compound	space group	case	functional	remark	defect formation energy [eV]
monoclinic Cd3AsCl2Br	Pm, #6	V_{Br}⁰ defect, 28 atoms per supercell, pure elements as reference	LDA	doubtful: it includes the strain energy of another functional's geometry	3.57
monoclinic ordered Sn0.2Ge0.8S0.4Te0.6	Cm, #8	V_{Ge}⁰ defect (site 1 of 4), 30 atoms per supercell, pure elements as reference	PET-OMAD-S (machine-learned potential)	-	0.06
tetragonal YBiO2F2	P-4m2, #115	V_{F}⁰ defect, 24 atoms per supercell, pure elements as reference	HSE06	-	5.22
hexagonal AuCu6Sn5	P-6m2, #187	Sn_{i}⁰ defect, 36 atoms per supercell, pure elements as reference	BEEF-vdW	doubtful: it includes the strain energy of another functional's geometry	0.67